Calculated properties

Compound & Symmetry & Theory & Remark & Result \\
\hline
cadmium mercury zinc sulfide (Cd$_3$HgZn$_2$S$_6$) & #156 & PBEsol & doubtful & ⟨ε$_∞$⟩ 6.969; orientation-averaged phonon thermal conductivity at 300 K 3.128 W/m-K; basal-plane (⊥ c) lattice thermal conductivity at T = 300 K 3.784 W/m-K; lattice thermal conductivity κ$_L$ along c at 300 K 1.815 W/m-K; directionally averaged lattice thermal conductivity at 300 K without isotope scattering 3.210 W/m-K; zero-frequency electronic refractive index (directional average) 2.640 \\
ordered Cs$_{0.5}$Rb$_{0.5}$BrF & #107 & r2SCAN & - & ⟨ε$_∞$⟩ 2.716; zero-frequency electronic refractive index (directional average) 1.648; birefringence n$_∥$ − n$_⊥$ relative to the optic axis 0.400 \\